Simulation summary

Crystal & Case & Theory & Remark & Integrated IR absorption intensity per cell, polarised along the surface normal [km/mol] \\
\hline
a-SiO2 with 4.1 surface OH sites per nm² & band of the O-H stretch of hydrogen-bonded OH bonded to Si (one mode per cell) at the reacting site after the step O-H* + O-SiH3* → (O)2SiH2* + H2 (earlier: SiH3(NiPr2) binds at O-H and loses NiPr2 as HNiPr2), in-plane cell area of 1.5 nm² & r2SCAN+rVV10 & not checked against measurements; one small patch, and a learned potential made the glass; the product may have lower forms & 0.2 \\